DFT results

Q: What does PBE+D3(BJ) give for InNbS2Se2 [Pm]?
A: The shortest distance from Se to its first shell of neighbours is 2.646 Å and the longest distance from Se to its first shell of neighbours is 2.739 Å.

Q: What does rev-vdW-DF2 give for Ge8SSe7 [Pm]?
A: The shortest distance from Se to its first shell of neighbours is 2.578 Å and the longest distance from Se to its first shell of neighbours is 2.608 Å.

Task: estimate the PBE+D3(BJ) result for WMoSe2Te2 [P21/m].
Answer: shortest distance from Se to its first shell of neighbours 2.502 Å and longest distance from Se to its first shell of neighbours 2.550 Å

Q: What does rev-vdW-DF2 give for ordered Sn$_{0.375}$Ge$_{0.625}$Se$_{0.875}$Te$_{0.125}$ [Pm, no. 6]?
A: The shortest distance from Se to its first shell of neighbours is 2.554 Å and the longest distance from Se to its first shell of neighbours is 2.824 Å.